Calculated properties

Calculations on Zr2Pt2GePb (R3m, rhombohedral) with PBEsol yield a directionally averaged hole effective mass (harmonic mean) of 0.395 m_0, a G_H of 60.76 GPa, a VRH-averaged elastic modulus E of 160.0 GPa, an elastic stiffness coefficient c11 of 231.3 GPa and an elastic stiffness coefficient c12 of 105.4 GPa.
Calculations on KInSe2 (P-3m1) with r2SCAN+D3(BJ) yield a directionally averaged hole effective mass (harmonic mean) of 0.600 m_0.
Calculations on Au2AsPSe8 (C2, monoclinic) with AM05 (remark: doubtful: the gap is so narrow that the bands may be inverted) yield a directionally averaged hole effective mass (harmonic mean) of 0.554 m_0.
Calculations on NaK3Br4 (Cmmm, orthorhombic) with PBEsol yield a directionally averaged hole effective mass (harmonic mean) of 1.192 m_0, a G_H of 8.73 GPa, a VRH-averaged elastic modulus E of 22.29 GPa, a highest phonon frequency at q = 0 for the cell used in the calculation of 154.0 cm^-1, a Poisson's ratio (Voigt–Reuss–Hill average) of 0.276 and an isotropic aggregate V_P of 3.117 km/s.
Calculations on BaMgOS (P63mc, hexagonal) with AK13 yield a directionally averaged hole effective mass (harmonic mean) of 3.247 m_0.
With TM, we obtain for CaMg3H4As4 (P2, monoclinic) a directionally averaged hole effective mass (harmonic mean) of 0.309 m_0.
With PBEsol, we obtain for La4InAgS8 (F-43m, cubic) a directionally averaged hole effective mass (harmonic mean) of 1.658 m_0, a G_H of 17.38 GPa, a VRH-averaged elastic modulus E of 47.28 GPa, an elastic stiffness coefficient c11 of 77.78 GPa, an elastic stiffness coefficient c12 of 45.48 GPa and an elastic stiffness coefficient c44 of 18.26 GPa.
Calculations on half-Heusler TiCoAs (F-43m) with AM05 (remark: doubtful) yield a directionally averaged hole effective mass (harmonic mean) of 0.718 m_0.
With PBEsol, we obtain for Mg2Hg3Zn3S8 (P3m1, trigonal) a directionally averaged hole effective mass (harmonic mean) of 0.344 m_0, a G_H of 20.03 GPa, a VRH-averaged elastic modulus E of 54.41 GPa, an elastic stiffness coefficient c11 of 89.04 GPa and an elastic stiffness coefficient c12 of 50.38 GPa.
With v2-sregTM, we obtain for Be2AgGaSe4 (I-42m, tetragonal) a directionally averaged hole effective mass (harmonic mean) of 0.385 m_0.
Calculations on KYIn2Br6 (R3) with r2SCAN+rVV10 (remark: doubtful) yield a directionally averaged hole effective mass (harmonic mean) of 4.228 m_0.
With r2SCAN, we obtain for Y3Sc2GaN6 (P3m1) a directionally averaged hole effective mass (harmonic mean) of 0.583 m_0.
Calculations on Bi3AsO4F4 (P1, triclinic) with HSE06+D3(BJ) (remark: doubtful) yield a directionally averaged hole effective mass (harmonic mean) of 1.203 m_0.
With r2SCAN, we obtain for K4SnPbSe2Te2 (Pm, monoclinic) a directionally averaged hole effective mass (harmonic mean) of 0.589 m_0, a highest phonon frequency at q = 0 for the cell used in the calculation of 218.4 cm^-1 and a ΔH_mix relative to K2PbSeTe (P21/m) and K2SnSeTe (P21/m) of -0.438 meV atom⁻¹.
Calculations on InGaB2As4 (Amm2) with r2SCAN+SOC (remark: doubtful: the gap is so narrow that the bands may be inverted) yield a directionally averaged hole effective mass (harmonic mean) of 0.126 m_0.
Calculations on SrCoO6Br (P312, trigonal) with MS2 (remark: doubtful) yield a directionally averaged hole effective mass (harmonic mean) of 6.553 m_0.
Calculations on InGaS3 (P21/m, monoclinic) with HSE06+D3(BJ) (remark: doubtful) yield a directionally averaged hole effective mass (harmonic mean) of 0.763 m_0.
With r2SCAN, we obtain for Au2CdSiS4 (I-42m, tetragonal) (remark: doubtful) a directionally averaged hole effective mass (harmonic mean) of 0.280 m_0.
With MS2, we obtain for MgAl2Se4 (P-42m) (remark: doubtful) a directionally averaged hole effective mass (harmonic mean) of 0.910 m_0.
Calculations on ScInN2 (P4/nmm) with SCAN yield a directionally averaged hole effective mass (harmonic mean) of 0.500 m_0.
Calculations on Na2ThSb2 (P-3m1) with PBEsol (remark: doubtful) yield a directionally averaged hole effective mass (harmonic mean) of 0.360 m_0.
Calculations on CsK2BiF6 (R3, rhombohedral) with PBEsol (remark: doubtful) yield a directionally averaged hole effective mass (harmonic mean) of 3.558 m_0.
With r2SCAN, we obtain for CsCuTe (P63/mmc, hexagonal) a directionally averaged hole effective mass (harmonic mean) of 0.226 m_0.
With LDA, we obtain for Sn2GeSiO8 (C2/m) a directionally averaged hole effective mass (harmonic mean) of 1.364 m_0.